{"compound": "gas-phase dissociation MgPh2⁻ → MgPh⁻ + Ph", "method": "ωB97M-V//ωB97X-D3(BJ)", "remark": "not checked against measurements", "dissociation energy at 0 K [eV]": 2.44}
{"compound": "amorphous multicomponent oxide with In, Ga and Zn cations in a mole ratio of 5:1:6", "system": "19 O atoms (those within 4 Å of the defect) at an O vacancy with one H 2.6 Å away (charge -1; as H on metal; the missing O was bonded to 2 In and 2 Zn; the metals nearest to the vacant site are In at 1.6 Å, In at 1.9 Å, Zn at 2.6 Å, Zn at 2.7 Å and Zn at 2.9 Å)", "method": "r²SCAN", "remark": "not checked against measurements; a learned potential made the glass; it may ionize in a larger cell; metals trap two of the electrons, and in HSE06 such forms are almost never as stable as charge +1; without the cell's charged background, about 0.2 eV higher per unit of positive charge", "mean initial-state O 1s binding-energy shift (relative to the same atoms without the defect) [eV]": -0.17}
{"compound": "tin atom replacing aluminum at the Σ3 [1-10](112) symmetric tilt grain boundary in RhAl of CsCl type", "system": "solute on the Al site 1.3 Å away from the interface plane, boundary area of 0.87 nm² per solute atom", "method": "r²SCAN", "remark": "not checked against measurements", "segregation energy from a substitutional site in bulk RhAl (negative if bound) [eV]": -0.64}
{"compound": "CH3 adsorbed on Al-terminated Al3Ta(110) precovered with 8.6 Cl per nm²", "system": "slab area 1.4 × 10⁻¹⁴ cm² per cell", "method": "r²SCAN+rVV10//rev-vdW-DF2", "remark": "the same calculation in rev-vdW-DF2 missed its lab check on clean surfaces; the surface itself rearranges; the layer rearranges into a lower form than its reference; may include a further rebuilding of the surface", "adsorption energy (negative if bound) [eV]": -1.08, "change in adsorption energy from the clean surface (positive if weaker) [eV]": 0.85}
{"compound": "amorphous SiO2 with an amorphous Al2O3 overlayer", "system": "O vacancy with added 2 H (charge +2; 3.0 Å into the amorphous Al2O3 from the interface; nearest its centre are H at 1.4 Å, O at 1.9 Å and Al at 2.0 Å) in a stack", "method": "PBEsol on HSE06 geometries", "remark": "atoms' shifts narrowly missed their lab check; one small model of the interface", "initial-state O 1s binding-energy shift caused by the defect (one atom 2.8 Å from the defect's centre) [eV]": 1.17, "initial-state Al 2p binding-energy shift caused by the defect (one atom 2.9 Å from the defect's centre) [eV]": 1.30, "initial-state O 1s binding-energy shift caused by the defect (one atom 2.9 Å from the defect's centre) [eV]": 1.69, "initial-state Al 2p binding-energy shift caused by the defect (one atom 3.3 Å from the defect's centre) [eV]": 1.84, "initial-state O 1s binding-energy shift caused by the defect (one atom 3.5 Å from the defect's centre) [eV]": 1.15, "initial-state O 1s binding-energy shift caused by the defect (one atom 3.6 Å from the defect's centre) [eV]": 1.05}
{"compound": "4H-carborundum", "system": "complex formed by a Si monovacancy and a H interstitial (V_Si–H_i), h configuration on the Si sublattice, M(q = 0) = 1 μ_B, M(q = -1) = 2 μ_B", "method": "r²SCAN", "remark": "may be a broken-symmetry spin state; the spin is unsure; such barriers missed their lab check, and real ones can be far lower", "classical capture barrier from the configuration-coordinate curves (electron capture at charge 0) [eV]": 1.73, "Marcus capture barrier (electron capture at charge 0) [eV]": 1.72, "classical capture barrier from the configuration-coordinate curves (hole capture at charge -1) [eV]": 0.70, "Marcus capture barrier (hole capture at charge -1) [eV]": 0.63}
{"compound": "reaction Rh(EtCp)(cod)* → Rh(cyclo[C(CHCH3)CHCHCHCH])(cod)* + H* on Rh(111) precovered with 7.6 O per nm²", "system": "1.57 nm² cell, cod: 1,5-cyclooctadiene", "method": "rev-vdW-DF2", "remark": "the layer has a lower arrangement that the search missed; the layer rearranges into a higher form than its reference, and a lower one may exist; the search may have missed a lower arrangement of the layer", "C-H distance in the transition state (breaking bond) [Å]": 1.50, "magnitude of the transition state's imaginary frequency (rigid slab) [cm-1]": 868, "net Bader charge on the adsorbate in the transition state [e]": 0.43, "zero-point correction to the forward barrier [eV]": -0.20}
{"compound": "diffusion of the interstitial C along the Σ11 (113)[1-10] symmetric tilt grain boundary in fluorite CoSi2", "method": "GGA-PBEsol", "remark": "not checked against measurements; the defect's lowest form includes an antisite, and might come apart; some host atoms leave their sites in the lowest form", "segregation energy from the same defect in bulk CoSi2 (negative if bound) [eV]": -0.69}
{"compound": "a 2-atom Cu cluster on bare GaAs(110)", "system": "lowest form found, unreacted with the surface", "method": "rev-vdW-DF2", "remark": "the same calculation in r2SCAN+rVV10 missed its lab check; an atom lies within the surface; the intact adatom is only metastable; a cluster reacted with the surface in this method", "binding energy per atom against isolated adatoms (positive if bound) [eV]": 0.57, "energy to detach one atom as an isolated adatom [eV]": 1.14}
{"compound": "dissociation of adsorbed SiHCl3 into SiHCl2* and Cl* on Si-terminated NbSi2(10-12) bearing 3.9 CH3O per nm²", "system": "slab area 1.53 × 10⁻¹⁴ cm² per cell", "method": "r²SCAN+rVV10//rev-vdW-DF2", "remark": "the same calculation in rev-vdW-DF2 missed its lab check on clean surfaces' barriers; it may split as it lands; the path may rise further; only an estimate, as no saddle converged", "activation barrier from the adsorbed reactant [eV]": 0.47}
{"compound": "Sc_Hf in an MIM capacitor (monoclinic HfO2(010) dielectric, Mo(110) electrodes, 5.6 extra O/nm²)", "system": "7-fold O-coordinated site in m-HfO2, 3.2 Å from the electrode's outermost plane at interface 1, 9.4×10¹³ cm⁻²", "method": "HSE06", "remark": "one site in one model; another form of the defect shifts it differently; only its sign was checked against measurements", "shift of the electron barrier (positive if the effective work function rises) [eV]": 0.23}
{"compound": "(-111) face of monoclinic-phase HfO2 hydroxylated to 2.3 terminal and 2.3 bridging OH nm⁻² with 2.3 coadsorbed H2O nm⁻²", "system": "O atom (bonded to Mo) of intact adsorbed MoO2Cl2, adsorbate coverage of 0.76 per nm²", "method": "r²SCAN ΔSCF on r²SCAN+rVV10 geometries", "remark": "its lab check passed, but had no case like this; a bond of the surface opens", "core-level O 1s binding energy (from the vacuum level of the adsorbate-free surface, calibrated to one measured line) [eV]": 535.96, "core-level O 1s binding-energy shift (relative to the substrate's own line) [eV]": 1.22, "initial-state part of the O 1s shift (relative to the substrate's own line) [eV]": 1.67, "final-state (screening) part of the O 1s shift (relative to the substrate's own line) [eV]": -0.45}